formula & symmetry & method & volume [Å³/atom] \\
\hline
ZnAgAu$_{2}$ & No. 6 & BEEF-vdW & 17.8 \\
PtCo$_{3}$Mg$_{4}$Sb$_{4}$ & No. 215 & DFT-PBEsol & 18.5 \\